Calculated properties

formula & space group & functional & E_f [eV/atom] \\
\hline
Y2CBr2 & P-3m1 & r2SCAN+D4 & -1.56 \\
MgZrN2 & R-3m & r2SCANh & -1.62 \\
Zr2V2O & Fd-3m & DFT (PBEsol) & -1.12 \\
SiN & Pbca & DFT (r2SCAN) & -0.97 \\